- zinc-blende GaAs (F-43m), Ir on Ga's site, charge +1, spin 1/2, about C3v symmetry, nucleus: Ir with 4 As at 2.38 to 2.40 Å, part of the defect and with the most spin: DD-PBE0 on HSE06 geometries (remark: transition-metal guests' couplings missed their lab check; sensitive to the k-mesh; much of the isotropic part may be the PAW potential's error; the PAW potential made test molecules' isotropic parts too large; the orbital term is left out, and may be large; the isotropic part lacks core polarization) isotropic ¹⁹³Ir hyperfine coupling a -22.1 MHz